Calculated properties

| Compound | Case | Theory | Configuration-coordinate difference ΔQ between the q = +1 and q = 0 equilibrium geometries [amu^½ Å] | Largest single-atom relaxation between charge states +1 and 0 [Å] |
|---|---|---|---|---|
| corundum (aluminium oxide) | Mg_Al center, M_tot = 2 μ_B at q = +1, M_tot = 1 μ_B at q = 0 | HISS | 1.97 | 0.23 |